Calculated properties

| Formula | Symmetry | Method | Volume [A^3/atom] |
|---|---|---|---|
| wolframite-type NiMoO4 | P2/c | HSE06 | 11 |
| Zn2HfO4 | C2/m | r²SCAN+rVV10 | 12 |
| MnPd7 | Fm-3m | r²SCAN | 15 |
| KCo2Se3 | P21/m | r²SCANh | 23 |